Crystal & Symmetry & System & Method & Remark & Result \\
\hline
gaseous La(OH) & - & name: hydroxolanthanum & ωB97M-V//ωB97X-D3(BJ) & - & La 5d weight in the excess-electron MO of the relaxed anion 91 %; added-electron orbital character not attributable to occupied free-atom shells (geometry-optimized anion) 6 %; excess-electron orbital RMS radius (optimised anion) 2.0 Å \\
coincidence interface of Cu(111) with Ta-terminated WC-type TaN(0001) & - & matched at 4:3 surface cells, rotated by 30°, TaN strained by -0.6% and -0.6% & RPBE & not checked against measurements; an idealized interface & cleavage work within the copper, leaving the interfacial copper layer attached 2.21 J m-2 \\
gas-phase dissociative ionization e⁻ + MgCl(NHtBu) → MgCl + NHtBu⁺ (rearranged) + 2 e⁻ & - & - & ωB97M-V//ωB97X-D3(BJ) & not checked against measurements & 0 K thermochemical threshold energy 8.26 eV \\
an extra Cu atom in amorphous W39Si23N38 & - & relaxed from the largest voids, mean over sites & PBEsol on r2SCAN geometries & the same calculation in r2SCAN missed its lab check; a learned potential made the glass; single hops understate the barrier to diffusion & activation energy of the lowest-barrier elementary jump 0.89 eV; E$_{sol}$ at the saddle point of the easiest hop, referenced to bulk Cu 1.06 eV \\
gas-phase reaction Nb(tBu)F4 → NbF4 + tBu & - & - & a collision-limit estimate on ωB97M-V//PBE0-D3(BJ) & not checked against measurements & upper-limit estimate of log10(k$_∞$ / s⁻¹) at T = 200 °C -1.8; upper-limit estimate of log10(k$_∞$ / s⁻¹) at T = 300 °C 1.8; upper-limit estimate of log10(k$_∞$ / s⁻¹) at T = 400 °C 4.4 \\
2×1 dimer-reconstructed (100) face of Si$_{0.5}$Ge$_{0.5}$, with one Cl bonded to each dimer atom, once it has adsorbed 1.6 × 10¹⁴ O cm⁻² & - & 1.23 nm² cell & RPBE//r2SCAN+rVV10 & a rebuilt layer, which a real surface needn't reach; one random arrangement of the alloy; r2SCAN+rVV10 missed its lab check on level shifts & vacuum level offset between the modified and unmodified surfaces (modified minus unmodified), referenced to the bulk-like region of the slab 0.03 eV \\
co-substituted orthorhombic HfO$_2$ (space group Pbcn, No. 60) with cation-site occupancies of 6.25% Al and 6.25% Sc and 3.12% of the O sublattice unoccupied to balance the charge & - & stress-free, one quasi-random Hf28Al2Sc2O62 cell & r2SCAN+rVV10 & - & effective coordination number of O 2.9; d$_{mean}$(O), bond length 2.060 Å \\
o-HfO$_2$ (Pca2₁, polar) & - & (111) film at +2% biaxial strain, uniform polarization reversal with oxygen crossing the cation planes, through Pbcm & HSE06 on r2SCAN+rVV10 geometries & - & calculated band gap (at the transition state) 5.77 eV \\
unsupported 4-cation-layer (001) slab cleaved from ferroelectric o-Hf$_{0.5}$Zr$_{0.5}$O$_2$ (Pca21) & - & polar axis c, Hf and Zr in alternate planes, with 1 × (OH⁻ added on the positive face and H⁺ added on the negative face) per 26 Å² cell & r2SCAN+rVV10 & not checked against measurements; sensitive to the arrangement of H; the k-mesh can miss a band edge & IP of the P+ surface 6.40 eV; IP (P⁻ surface) 6.34 eV; EA (positive polar face) 2.67 eV; electron affinity E$_{vac}$ − E$_C$ on the side with negative bound polarization charge 2.62 eV; calculated band gap (counting any surface states) 3.73 eV \\
BaRhGe$_3$ & No. 107 & r2SCAN structure & r2SCAN + Boltzmann transport with a constant mean free path & this method missed its lab check; a component's sign depends on the scattering that is assumed; the bands' parts of the mean Hall coefficient nearly cancel, so unequal scattering could change even its sign & low-field ordinary Hall constant at 295 K for a field applied along the a direction (positive if hole-like) -0.890 ×10⁻¹⁰ m³/C; low-field ordinary R$_H$ (295 K, H ∥ c) 2.40 ×10⁻¹⁰ m³/C; direction-averaged ordinary low-field Hall coefficient R$_H$ at 295 K (negative for electrons) 0.206 ×10⁻¹⁰ m³/C \\
gaseous SnH2(PMe3) & - & name: dihydrido(trimethylphosphine)tin & binary-encounter-Bethe (BEB) theory on Hartree-Fock orbitals with an ωB97M-V threshold & not checked against measurements & Maxwellian-averaged ionization rate coefficient at an electron temperature of 2 eV 1.5e-15 m³/s; Maxwellian-averaged ionization rate coefficient at an electron temperature of 3 eV 8e-15 m³/s; Maxwellian-averaged ionization rate coefficient at an electron temperature of 5 eV 3.7e-14 m³/s; Maxwellian-averaged ionization rate coefficient at an electron temperature of 10 eV 1.5e-13 m³/s \\
Ga diffusion along the Σ7 (321)[-111] symmetric tilt grain boundary in fcc Au & - & - & r²SCAN & this method missed its lab check & [-111] diffusion activation energy, migration plus any defect formation 0.75 eV; [1-45] diffusion activation energy, migration plus any defect formation 0.75 eV; activation energy difference relative to bulk diffusion, along the easiest direction 0.12 eV; activation energy in the easiest direction minus the bulk value, plus the segregation energy -0.43 eV \\
magnesium- and titanium-codoped wurtzite AlN, with 8.33% and 8.33% of cation sites occupied, respectively & - & (0001) film at +2% biaxial strain, one quasi-random Al40Mg4Ti4N48 cell, single domain & r2SCAN+rVV10 & - & clamped-ion e33 -0.36 C/m2; internal-relaxation part of the piezoelectric stress coefficient e33 2.73 C/m2; clamped-ion C33 398 GPa \\
α-Al$_2$O$_3$(0001) (initially bare) after replacement of 0.7 O/nm² with 2 Cl per O & - & reaction O(surface) + 2 HCl(g) → 2 Cl(surface) + H2O(g), 1.37 nm² cell & r2SCAN+rVV10 & not checked against measurements & average reaction energy from zero to this coverage -1.67 eV \\
clean wz-ZnO(10-10) surface & - & surface Zn atom (bonded to O, and to 2 N of the adsorbate; 1.5 Å above the adsorbate-free surface's top heavy atom) beside the adsorbed product of the step Hf(NMe2)3* → Hf(NMe2)2* + NMe2* (earlier: Hf(NMe2)4 dissociates at its bond to NMe2), coverage 0.75 per nm² & HSE06 ΔSCF on r2SCAN+rVV10 geometries & its lab check passed, but had no case like this; its calibration, in a metal, may not carry over; the product may have lower forms & zinc 2p3/2 ionisation energy referred to the adsorbate-free surface's vacuum level after calibration against a single measured line 1027.62 eV \\
clean Si(100)-p(2×2) with buckled dimers & - & recoil ejection of Si from the surface, kick 50° from the outward normal at a random open azimuth to the Si atom, which has 3 Si-Si bonds to the surface and is outermost, 1.18 nm² cell at 0 K, one trajectory after a recoil of 14.27 eV & r2SCAN molecular dynamics & - & Si height change z(100.7 fs) − z(0) 3.51 Å \\
anatase TiO$_2$ supercell of 8 formula units with 2 Ti replaced by Dy and 1 O vacancy & - & lowest arrangement found, stress-free, space group P1 & DD-PBE0 on r2SCAN+rVV10 geometries & not checked against measurements; the anatase cell is probably only metastable; the anatase cell is partly reconstructed; 4f levels left out & calculated band gap 4.64 eV \\
gas-phase dissociative ionization e⁻ + AlH(NHtBu) → AlH⁺ + NHtBu + 2 e⁻ & - & - & CCSD(T)//ωB97X-D3(BJ) & not checked against measurements & 0 K thermochemical threshold energy 11.09 eV \\
diamond-structure Ge (Fd-3m) in which As replaces 1.56% of the atoms (N_As = 6.8×10²⁰ cm⁻³) & - & periodic array of neutral dopants, at the undoped r2SCAN lattice & r²SCAN & rough, as the carriers share unlike valleys & ⟨Δa/a⟩ expected on full cell relaxation 0.186 %; doping-induced linear strain coefficient β (ε = βN) 2.72 Å3 \\
second TS in the aqueous In-N bond-breaking reaction between HCl and the In(OH)$_2$(H$_2$O)-NH$_2$ cluster model of InN & - & 3 further explicit waters, etchant at 1 mol/L, its parts already together, a path on which the metal first binds the new group; at this point: In-N breaks & ωB97M-V/SMD//B3LYP-D4 & - & Wiberg bond index (WBI) for the In-N bond to the departing group 0.11; IAO net charge q(In) of the central atom 1.48 e; leaving-nitrogen IAO charge -0.84 e \\
amorphous In-Ga-Zn-O (In:Ga:Zn = 1:1:4) & - & O atom (bonded to 1 Ga and 3 Zn at 1.84 to 2.22 Å), defect-free, quenched sample 2 & HSE06 on r2SCAN geometries & such values missed their lab check; a learned potential made the glass & nuclear quadrupole coupling constant C_Q of ¹⁷O -3.50 MHz \\
surface reaction chain-C6(ads) → 2 CCC(ads) on the Al-terminated (100) surface of RuAl & - & chain-C6: a chain of bare carbon atoms & r2SCAN+rVV10//rev-vdW-DF2 & the same calculation in rev-vdW-DF2 missed its lab check & E$_a$ from the adsorbed reactant 1.61 eV \\
trinickel aluminide & No. 221 & V_Al–C complex, C next to 6 Ni & r²SCAN & run without spin, though r2SCAN would give the crystal moments; rough, from a coarse k-mesh & relaxation volume 2.7 Å3 \\
solid Ti(C5Me5)(C5H12NO)(Me)2 (C5H12NO has SMILES CN([O-])C(C)(C)C) & - & molecular crystal, space group P21/c, 4 formula units per primitive cell & r2SCAN+rVV10//rev-vdW-DF2 & the same calculation in rev-vdW-DF2 missed its lab check on differences between like compounds & static-lattice sublimation energy 123.7 kJ/mol; estimated sublimation enthalpy ΔH$_{sub}$ at 298 K (static ΔE$_{sub}$ − 2RT) 118.8 kJ/mol \\